{"compound": "BP (F-43m) with a substitutional oxygen concentration of 1.3×10²¹ cm⁻³ (3.12% of the phosphorus sublattice)", "system": "periodic doping, neutral charge state, lattice vectors held at pristine r2SCAN values, 3m symmetry at the dopant, SOC off", "method": "HSE06 on r2SCAN geometries", "remark": "not checked against measurements", "percentage contribution of oxygen to the conduction band minimum (CBM) [%]": 1.6, "CBM spin splitting (minority − majority) [eV]": -0.123}
{"compound": "O-doped GaP (F-43m, 3.9×10²⁰ cm⁻³, 1.56% of P sites substituted)", "system": "neutral dopants on a regular lattice, r2SCAN cell of the dopant-free crystal, SOC off", "method": "TASK on r2SCAN geometries", "remark": "not checked against measurements", "percentage contribution of oxygen to the conduction band minimum (CBM) [%]": 0.2, "CBM spin splitting (minority − majority) [eV]": 0.022}
{"compound": "GaP (F-43m) with a substitutional oxygen concentration of 1.5×10²¹ cm⁻³ (6.25% of the phosphorus sublattice)", "system": "neutral dopants on a regular lattice, r2SCAN cell of the dopant-free crystal, SOC off", "method": "HSE06 on r2SCAN geometries", "remark": "not checked against measurements", "percentage contribution of oxygen to the conduction band minimum (CBM) [%]": 0.4, "CBM spin splitting (minority − majority) [eV]": 0.031}